[DFT (r2SCAN)] Ba2Mn2CuGaP4 (space group P42/nmc): volume = 20.9 Å³ per atom
[DFT (r2SCAN)] ZnAlPSe (space group Pmn21): volume = 22.5 Å³ per atom